Simulation summary

Task: estimate the SevenNet-0 (machine-learned potential) result for Hg3Bi2 (Pn-3m) (remark: without LO-TO splitting).
Answer: highest zone-center phonon frequency 64 cm⁻¹

Task: estimate the rev-vdW-DF2 result for Si2CSn (No. 160).
Answer: lattice constant a 3.087 Å, lattice constant c 24.80 Å, density 4.549 g/cm³, mean distance to the nearest neighbour 2.107 Å, shortest distance from Si to its first shell of neighbours 1.885 Å and longest distance from Si to its first shell of neighbours 1.915 Å

Q: What does PET-OMAD-S (machine-learned potential) give for a nanosheet of InS (remark: without LO-TO splitting)?
A: The highest zone-center phonon frequency is 288 cm⁻¹.

Q: What does PBE give for MoPt2-type WPt2?
A: The volume is 15 Å³ per atom.